Calculated properties

1. amorphous In-Ga-Zn oxide (In:Ga:Zn = 2:1:3), H atom (neighbours Zn at 1.72 Å (which has 4 O), Zn at 1.81 Å (4 O); nearest O at 2.57 and 2.65 Å; H at 1.59 Å) at two interstitial H from a split H2 (charge 0; as one H on metal and a hydroxyl; the metals nearest to either H are Zn at 1.7 Å, Zn at 1.8 Å, Zn at 2.2 Å, In at 2.6 Å and In at 2.8 Å): LAK on r²SCAN geometries (remark: such values missed their lab check, which had only other elements; a learned potential made the glass) ²H quadrupole coupling C_Q (eQV_zz/h) 0.048 MHz, η$_{Q}$ 0.34
2. HfSiO4 in I41/amd, La on Hf's site next to interstitial H, charge -1, spin 1/2, about C1 symmetry, nucleus: O with 1 Si at 1.63 Å, 1 Hf at 2.11 Å and 1 La at 2.50 Å, 1.91 Å from the atom with the most spin: HSE06 (remark: this charge is never the stable one) ¹⁷O A$_{iso}$ -57.9 MHz, electron–nuclear dipolar coupling constant T for ¹⁷O (A∥ = A$_{iso}$ + 2T) -27.0 MHz, e²qQ/h for ¹⁷O -3.55 MHz, quadrupolar asymmetry parameter η$_{Q}$ 0.46, integrated spin magnetization in the atom's Voronoi volume 0.151 electrons, spin-up minus spin-down s occupation in the atom's PAW sphere 0.008 electrons
3. Sb-doped MgZnO$_{2}$ (Pmc2₁), 6.25% Sb_Mg, 1.3×10²¹ cm⁻³, ordered (non-random) alloy, ordered array of neutral dopants, undoped-host r2SCAN cell, site point group Cs, SOC off: HSE06 on r²SCAN geometries (remark: not checked against measurements; another form is close in energy, and other methods may prefer it; the valence band edge is ill-defined) theoretical Ē(Sb s, gap) − E$_{V}$ 0.940 eV, theoretical Sb s gap-state band bottom, measured from the valence-band maximum 0.93 eV, theoretical Sb s gap-band top above the valence-band top 0.960 eV, occupation of the in-gap Sb s state 100 %, Sb character of the Sb s-like in-gap state 28 %
4. HfO2 in Pca21, C on O's site next to F on O's site, charge +2, spin 1/2, on the O site with 3 Hf at a mean 2.10 Å and the O site with 3 Hf at a mean 2.10 Å, about C1 symmetry, nucleus: O with 4 Hf at 2.12 to 2.23 Å, 4.61 Å from the atom with the most spin: r²SCAN on HSE06 geometries (remark: the electron may be partly the host's own; in a test radical the isotropic part was over 25% off the all-electron value) ¹⁷O A$_{iso}$ -7.95 MHz, electron–nuclear dipolar coupling constant T for ¹⁷O (A∥ = A$_{iso}$ + 2T) -1.60 MHz
5. Al$_{2}$MgO$_{4}$ spinel in Fd-3m, No. 227, Pd$_{\mathrm{Mg}}$: G₀W₀@r²SCAN + r²SCAN relaxation energies (remark: less sure for a partly filled d or f shell; the host's gap may be too narrow; not converged with the cell's size; not checked against measurements) (1−/2−) defect level above the top of the valence band 6.79 eV
6. β-YF$_{3}$, H$_{\mathrm{F}}$, occupying Wyckoff position 8d, a site with 3 Y and 8 F contacts averaging 2.55 Å: r²SCAN with HSE06 band edges (remark: the carriers may be the host's own; a charge may not be stable) zero-phonon energy for hole capture at a centre of charge -1 9.42 eV, Franck-Condon shift d$_{FC}$ for capture of a hole by a center of charge -1 1.67 eV, average phonon energy for hole capture in charge state -1 51 meV, lower bound on the Huang–Rhys factor S for hole capture in charge state -1 32.9, classical barrier ΔE$_{b}$ for non-radiative hole capture in the -1 charge state 8.99 eV, emission FWHM at 300 K for hole capture in charge state -1 0.79 eV
7. W in Pm-3n, No. 223, solute Ag atoms: RPBE on r²SCAN geometries (remark: the same calculation in r2SCAN missed its lab check) activation energy for interstitial diffusion at equilibrium, referenced to the most stable site 7.44 eV
8. CH$_{3}$CCH* → CH$_{3}$CC* + H* on θ-CuAl$_{2}$(101) (Al/Cu-terminated): optB88-vdW//rev-vdW-DF2 (remark: not checked against measurements) ΔE$_{r}$ (each adsorbed species calculated separately) 0.75 eV